Computed values

crystal & symmetry & system & theory & result \\
\hline
Sc4InN5 & I4/mmm & (110) surface, 9.0 Å film & PET-OMAD-S (machine-learned potential) & surface formation energy 1.20 J/m^2 \\
MoB-type tungsten monoboride (110) & - & thickness t = 5.5 Å & rev-vdW-DF2 & DOS within ~0.4 eV of EF 0.455 states/eV per atom \\
Ga2PAs & C2/m & (001) surface, 6.7 Å film & PBEsol & average nearest-neighbor distance 2.342 Å; height difference between the highest and lowest nuclei in the film 5.221 Å; min. internuclear distance 2.314 Å \\
HfMoN2 & P-6m2 & neutral Vac_Mo defect, 32-atom host supercell, chemical potentials taken from the elemental phases & r2SCAN & defect formation enthalpy ΔHf -0.29 eV \\